Computed values

r2SCAN+rVV10 predicts that the HBr/InAs(110) adsorption system with a bare substrate (coverage 0.64 per nm², reacted: split into Br (on In) and H (on As), 1 Br-H bond opened) (remark: this method missed its lab check; other products may be lower) has a reactive adsorption energy from the gas (negative if exothermic) of -1.27 eV. HSE06-D3//r2SCAN+rVV10 predicts that SiMe3Cl adsorbed on fluorinated monoclinic ZrO2(001), with 7.5 bridging F per nm² (coverage 0.93 per nm², reacted: split into SiC3H9 (on O) and Cl (on Zr), 1 Si-Cl bond opened) (remark: not checked against measurements; other products may be lower) has a reactive adsorption energy from the gas (negative if exothermic) of -1.44 eV. rev-vdW-DF2//r2SCAN+rVV10 gives Si₀.₅Ge₀.₅(100) with OH on each dimer's Si and H on its Ge, on alternate sides of the row, with adsorbed C₂H₄ (coverage 0.82 per nm², reacted: 1 of its C on 1 Si, 1 of its C on 1 Ge, inserted into a surface bond, and in the surface 1 Ge-Si bond opened) (remark: not checked against measurements; one random arrangement of the alloy; other products may be lower) a reactive adsorption energy from the gas (negative if exothermic) of -1.14 eV. ωB97M-V//r2SCAN+rVV10 gives CO adsorbed on InP(100)-(2×2), ending in P dimers with one H each (coverage 0.72 per nm², reacted: its C on 2 P, inserted into a surface bond, and in the surface 1 P-P bond opened) (remark: not checked against measurements; other products may be lower) a reactive adsorption energy from the gas (negative if exothermic) of 0.05 eV. r2SCAN+rVV10 predicts that HBr adsorbed on GaN(0001) with 3/4 of the surface Ga atoms capped by H (coverage 0.95 per nm², reacted: split into Br (on Ga) and H2 (with H from the surface, unbound), 1 Br-H bond opened) (remark: not checked against measurements; the slab has an unscreened polarization field; other products may be lower) has a reactive adsorption energy from the gas (negative if exothermic) of -1.57 eV. ωB97M-V//r2SCAN+rVV10 gives SiMe3(NMe2) adsorbed on Ge(100)-(2×1), with one SH and one H on each dimer, and every SH on the same side of the row (coverage 0.78 per nm², reacted: SiC5H16N (with H from the surface, unbound)) (remark: not checked against measurements; other products may be lower) a reactive adsorption energy from the gas (negative if exothermic) of -0.72 eV. r2SCAN+rVV10 predicts that adsorbed GeH₄ on bare Pd(111) (coverage 0.95 per nm², reacted: split into GeH (on Pd) and 3 × H (on Pd), 3 Ge-H bonds opened) (remark: this method missed its lab check) has a reactive adsorption energy from the gas (negative if exothermic) of -3.93 eV. ωB97M-V//r2SCAN+rVV10 gives the O₃/GaSb(110) adsorption system with a bare substrate (coverage 0.63 per nm², reacted: split into 3 × O (on Ga and Sb), 2 O-O bonds opened) (remark: the same calculation in r2SCAN+rVV10 missed its lab check; other products may be lower) a reactive adsorption energy from the gas (negative if exothermic) of -8.25 eV. ωB97M-V//r2SCAN+rVV10 predicts that CF₂ on clean α-Al₂O₃(11̄02) (coverage 0.82 per nm², reacted: split into CF (on Al and O) and F (on Al), 1 C-F bond opened) (remark: not checked against measurements; other products may be lower) has a reactive adsorption energy from the gas (negative if exothermic) of -3.64 eV. ωB97M-V//r2SCAN+rVV10 gives Si2Cl6 adsorbed on fluorinated bixbyite Y2O3(111), with 3.1 bridging F per nm² (coverage 0.52 per nm², reacted: split into Si2Cl5 (on O and Y) and Cl (on Y), 1 Si-Cl bond opened) (remark: not checked against measurements; other products may be lower) a reactive adsorption energy from the gas (negative if exothermic) of -4.80 eV. r2SCAN+rVV10 gives adsorbed ClF₃ on bare Ta(110) (coverage 0.81 per nm², reacted: split into Cl (on Ta) and 3 × F (on Ta), 3 Cl-F bonds opened) (remark: this method missed its lab check) a reactive adsorption energy from the gas (negative if exothermic) of -16.39 eV.